According to HSEsol+SOC, Al2Cr3NbC2 [P3m1] has a volume of 11.4 Å3/atom.